With r²SCAN, we obtain for MgAg2 (Immm) (-0.75% uniaxial strain along [001]) a volume per atom of 17.6 Å³ per atom.
With PBE, we obtain for Mo (Im-3m) a K0 of 259 GPa. Measurements on it find a bulk modulus of 261 GPa (bcc).
With PBEsol, we obtain for monoclinic Cd1 Mn2 Te4 Zn1 (Cm, monoclinic) (+2% biaxial strain in the (001) plane, other dimensions held) a ⟨dNN⟩ of 2.716 angstrom, a shortest Cd nearest-neighbour distance of 2.838 angstrom and a distance from Cd to its farthest first-shell neighbor of 2.848 angstrom.
With LAK, we obtain for W3NbGeSi7 (Cm) an average DOS within approximately ±0.4 eV of the Fermi level of 0.202 states/eV per atom.